Calculated properties

We ran PBEsol on GeTi3O8 in P2/m and found that its mean distance between the titanium site and the 6 closest atoms is 1.955 Å.
When Hf₃Ti₃CN₅ in P2/m is calculated with PBEsol, the mean distance between the titanium site and the 6 closest atoms is 2.172 Å.
When the hafnium titanium nitride Hf₅TiN₆ in C2/m is calculated with r²SCAN, the mean distance between the titanium site and the 6 closest atoms is 2.240 Å.
When the titanium platinum selenide TiPtSe₄ in P2/m is calculated with PBE+D3(BJ), the mean distance between the titanium site and the 6 closest atoms is 2.559 Å.
When Ta3Ti2C5 in C2/m is calculated with r²SCAN, the mean distance between the titanium site and the 6 closest atoms is 2.201 Å.
We ran r²SCAN on Ta2TiW2C5 in C2/m and found that its mean distance between the titanium site and the 6 closest atoms is 2.185 Å.
We ran PBE+D3(BJ) on the zinc titanium oxide ZnTiO₃ in C2/m and found that its mean distance between the titanium site and the 6 closest atoms is 2.002 Å.